Calculated properties

At the transition-state theory on r²SCAN+rVV10 level, HfCl4 adsorbed on clean (111) surface of iridium (1.02 nm² surface unit cell) shows an activation energy for molecular desorption from the Arrhenius equation at 250 °C of 2.18 eV, a log10 of the pre-exponential factor for molecular desorption in s⁻¹ at 250 °C of 17.5, a log10 of the first-order rate constant for molecular desorption in s⁻¹ at 150 °C of -8.5, a log10 of the first-order rate constant for molecular desorption in s⁻¹ at 250 °C of -3.5, a log10 of the first-order rate constant for molecular desorption in s⁻¹ at 350 °C of -0.2 and a log10 of the first-order rate constant for molecular desorption in s⁻¹ at 450 °C of 2.3.
At the HSE level, O_i in a-In-Ga-O (In:Ga = 3:1) (at a site where it rests at charge 0 as a peroxide ion, with O bonded to In at 2.13 Å, In at 2.32 Å, In at 2.38 Å, and O bonded to In at 2.14 Å, In at 2.15 Å, Fermi level at the conduction band minimum, against ½O2) (remark: a learned potential made the glass; not checked against measurements, and a related check on crystals missed; one site in one model; includes a lasting rearrangement of the glass) shows a formation energy in charge state -2 of -0.51 eV.
According to DD-PBE0, an O vacancy holding two H in amorphous In-Ga-Zn oxide (In:Ga:Zn = 3:2:1) (mean over sites) (remark: a learned potential made the glass; not checked against measurements; in r2SCAN it would probably ionise first at some sites) has a smallest activation energy for an elementary H jump between metal cations, charge state 0 of 0.74 eV and a minimum elementary-step reaction barrier from two metal-coordinated H to one metal-coordinated H plus a hydroxyl (defect charge 0) of 1.34 eV.
At the r²SCAN level, the Σ13 (320)[001] symmetric tilt grain boundary in fluorite NiSi2 (remark: not checked against measurements; the cut leaves faces that lie above the crystal's plain ones) shows a work of separation per unit area of 1.84 J/m2.
At the scalar-relativistic r²SCAN level, an isolated pair of neutral Zn and As atoms (lowest electronic state found, spin-unrestricted) shows a net number of unpaired spins at a separation of 1.2 Å of 1, a net number of unpaired spins at a separation of 1.3 Å of 1, a net number of unpaired spins at a separation of 1.4 Å of 1, a net number of unpaired spins at a separation of 1.5 Å of 1, a net number of unpaired spins at a separation of 1.6 Å of 1 and a net number of unpaired spins at a separation of 1.8 Å of 1.
According to r²SCAN-D4/SMD//B3LYP-D4, NH3-induced splitting of Si(OSiH3)(OH)2-OSiH3 (SiO2 model cluster) at its Si–O bond under aqueous conditions (plus 3 explicit H2O, etchant conc. 1 M, proceeding associatively) (remark: this method missed its lab check) has a ΔG(INT3, adduct) vs. separated reactants at 25 °C of 98.5 kJ/mol, a relative Gibbs energy of TS4 (Si-O bond breaking, 25 °C, separated reactants set to zero) of 107.3 kJ/mol and a relative free energy of the product complex (PC) at 25 °C, with the sum of the isolated reactants set to zero of 51.7 kJ/mol.
At the r²SCAN ΔSCF level, O on N's site in wurtzite AlN in P63mc (charge -1, atom: N with 4 Al at 1.83 to 1.91 Å, 4.2 Å from the defect) (remark: such values missed their lab check) shows a N 1s core-level binding energy shift from the defect-free crystal of -1.00 eV, a N 1s initial-state CLS vs. defect-free bulk of -0.89 eV and a core-hole screening component of the nitrogen 1s XPS chemical shift vs. the defect-free crystal of -0.11 eV.
At the RPBE level, a lone Co adatom at a step of Cu(100) whose edge runs along a close-packed row (remark: the same calculation in r2SCAN+rVV10 missed its lab check on metal adatoms) shows an adsorption energy at the step foot, relative to the free atom (negative = bound) of -3.034 eV.
According to ωB97M-V//ωB97X-D3(BJ), gaseous IrCl2(OH) (name: dichloro(hydroxo)iridium) (remark: a ground state's spin is unsure) has a ground-state multiplicity of 1.
According to r²SCAN+rVV10, an N atom (in C8H21HfN2O2; bonded to 2 C and Hf; one of 2 alike) of the adsorbed product of the step O-Hf(NEtMe)3* + glycol → O-Hf(NEtMe)2(OCH2CH2OH)* + HNEtMe (earlier: Hf(NEtMe)4 binds at O-H and loses NEtMe as HNEtMe) on α-cristobalite SiO2(101) with 4.9 single silanols per nm² (coverage 0.61 per nm²) (remark: the product may have lower forms) has a smallest bond length d(N–C) of 1.45 Å, a maximum N–C bond length of 1.46 Å, a bonded N–Hf distance of 2.01 Å and a vertical position with respect to the top non-H surface atom prior to adsorption of 2.6 Å.
At the rev-vdW-DF2//r²SCAN+rVV10 level, the reaction O(surface) + Cl2(g) → 2 Cl(surface) + 1/2 O2(g) on rearranged form of bare monoclinic HfO2(001), after replacing 0.9 O per nm² by 2 Cl each (1.05 nm² cell) (remark: not checked against measurements) shows a cumulative average reaction energy up to this coverage, starting from zero of -2.00 eV.
According to LAK on r²SCAN geometries, InGaZnO4 (R3m) with Si on 25% of the Ga sites (3.1×10²¹ cm⁻³) (crystal with Ga and Zn in separate layers, periodic array of neutral dopants, at the undoped r2SCAN lattice, no spin-orbit coupling) (remark: the same calculation in HSE06 missed its lab check) has a m*_opt ∥ c (undoped host, rigid bands, same n) of 0.960 m0 and an optical effective mass normal to c of the undoped host at the same electron density in the rigid-band approximation of 0.555 m0.
At the PBE0-D3(BJ)//ωB97X-D3(BJ) level, the gas-phase dissociation SnH2F2 → SnHF2 + H (remark: not checked against measurements) shows a bond strength (BDE, 0 K) of 2.96 eV.
According to RPBE-D3//r²SCAN+rVV10, EtOH adsorbed on β-Si3N4(0001) with 6.0 OH and 6.0 NH per nm² (molecular adsorption, coverage 0.67 nm⁻²) (remark: not checked against measurements; the surface is metastable, as it has a lower form) has an Ead (negative values indicate attraction to the surface) of -0.66 eV.
At the r²SCAN level, a Ga atom (bonded to 4 O; 3.16 Å from the defect) at an O vacancy holding one H (charge -1; as H on metal; the missing O was bonded to 1 In, 1 Ga and 1 Zn; nearest metals In at 2.0 Å, Zn at 2.1 Å, Ga at 2.6 Å, Ga at 3.2 Å and Zn at 3.5 Å) in amorphous 1:2:1 indium-gallium-zinc oxide (remark: not checked against measurements; a learned potential made the glass; metals trap two of the electrons, and in HSE06 such forms are almost never as stable as charge +1; includes a lasting rearrangement of the glass; without the cell's charged background, about 0.2 eV higher per unit of positive charge; with the core hole its sign may differ) shows a Ga 1s binding energy shift without final-state effects, relative to the Ga average in the defect-free film of 0.11 eV and an initial-state ΔBE(Ga 1s) vs. the same atom without the defect of 0.21 eV.
According to RPBE on r²SCAN+rVV10 geometries, single tungsten adatom on suspended monolayer WSe2 (1H polytype) without defects (remark: not checked against measurements; a trap on the path costs more to leave; assumes that the spin changes freely) has a permeation barrier across the sheet, referenced to the landing site of 0.36 eV.